Simulation summary

Task: estimate the r2SCAN result for a Zn atom (bonded to 3 O; 2.86 Å from the defect) at interstitial H (charge -1; as H on metal; nearest metals In at 1.9 Å, In at 1.9 Å, Zn at 2.9 Å, Ga at 3.1 Å and Zn at 3.7 Å) in amorphous InGaZnO4 (cooled at 270 K/ps) (remark: such values missed their lab check; a learned potential made the glass; usually not the lowest form at this charge).
Answer: ⁶⁷Zn C_Q 47.5 MHz and EFG tensor asymmetry 0.68